* Fe$_2$Pd$_8$Zn [C2/m, no. 12]: r2SCAN meta-GGA mean Bader basin volume (Fe) 10.6 Å³, mean Bader basin volume (Pd) 15.8 Å³, mean Bader basin volume (Zn) 11.5 Å³